DFT results

IGZO (P2/m), V_In-Zn_Ga associate, ordered alloy phase by r²SCAN (remark: the host may rearrange around Zn_Ga–v_In(-1); Zn_Ga–v_In can rearrange into a lower defect; the host may rearrange around v_In(0)) -> E_bind for Zn_Ga⁻ + V_In⁰ ⇌ (Zn_Ga-V_In)⁻ (isolated defects minus complex) 0.30 eV
DyOs₂Si₂ (I4/mmm), (001) slab, Si termination above 2 Os and, on the other side, Dy termination above Si by r²SCAN -> mean specific surface energy 1.77 J/m², average of the principal surface stresses (mean of both faces, tension positive) 0.2 N/m
α-platinum dioxide (P6₃mc), Cuᵢ by r2SCAN+rVV10 with HSE06 band edges (remark: further charges may be stable) -> ZPL (h⁺ capture at q = 0) 2.40 eV, Franck–Condon shift for hole capture at charge 0 0.65 eV, mean phonon energy Eph for capture of a hole by the 0 charge state 43 meV, lower bound on the electron–phonon coupling strength (Huang–Rhys S) for hole capture at defect charge 0 15.2, classical nonradiative hole-trapping barrier (defect charge 0 before capture) 1.18 eV, emission maximum assuming radiative hole capture by a center of charge 0 1.75 eV
iron disilicide (P4/mmm), dilute-limit Sc incorporation by r²SCAN (remark: it replaces Si; with a chemical potential of -0.09 eV for the replaced atom) -> solution energy referenced to the solute's elemental chemical potential 0.36 eV